Calculated properties

We ran r2SCAN on TaFeIrGa (F-43m) and found that its interband ε2 (3 eV) is 22 and its interband ε2 (5 eV) is 14.
We ran r2SCAN on Sc2Ni2Ge (Immm) and found that its interband ε2 (0.5 eV) is 30, its interband ε2 (0.75 eV) is 39, its interband ε2 (1 eV) is 24, its interband ε2 (1.25 eV) is 22, its interband ε2 (1.5 eV) is 22 and its interband ε2 (2 eV) is 17.
When CaPt6Ga4 (P-6m2) is calculated with r2SCAN, the interband ε2 (3 eV) is 13 and the interband ε2 (5 eV) is 6.8.
We ran r2SCAN on LaNbGa (P4/nmm) and found that its interband ε2 (0.5 eV) is 28, its interband ε2 (0.75 eV) is 36, its interband ε2 (1 eV) is 36, its interband ε2 (1.25 eV) is 29, its interband ε2 (1.5 eV) is 25 and its interband ε2 (2 eV) is 20.